Simulation summary

Crystal & Symmetry & System & Functional & Result \\
\hline
La3Ni2 & I4/mmm & - & DFT-PBEsol & density ρ 7.334 g cm⁻³; average nearest-neighbor distance 2.966 Å; length of lattice vector a 3.505 Å; unit cell dimension c 19.69 Å; Ni-site bond length averaged over the 8 nearest neighbours 2.997 Å \\
Sr$_{2}$CuO$_{2}$ClBr & I4mm, No. 107 & - & PBEsol+D3(BJ) & DOS within ~0.2 eV of E$_{F}$ 0.127 states/eV per atom \\
Li$_{2}$CdTe$_{2}$ & P2$_{1}$/m, No. 11 & - & PBE0 & theoretical E$_{gap}$ 1.92 eV \\
K3Mg2F7 & I4/mmm & - & TM & theoretical direct band gap 6.889 eV \\
Ca$_{2}$Hf$_{2}$S$_{3}$O$_{3}$ & Fmm2, No. 42 & - & DFT-r2SCAN & CBM effective mass 0.48 m_0 \\
Ti6O & P-31m & -3.6% biaxial strain in the (11-20) plane & DFT-HSE06 & theoretical E$_{gap}$ 0.00 eV \\
Eu$_{4}$MgIn$_{3}$ & R$\bar{3}$m, No. 166 & - & DFT-HSE06 & theoretical E$_{gap}$ 0.00 eV \\
Fe$_{3}$Ni & Cmmm, No. 65 & - & DFT-r2SCAN & ⟨v$_{F}$⟩ 3.900 10⁵ m/s; spin polarization ratio near the Fermi energy -64.62 %; largest local spin magnetic moment μ$_{spin}$ 2.792 μB; ΔE relative to R$\bar{3}$m 14.25 meV atom⁻¹ \\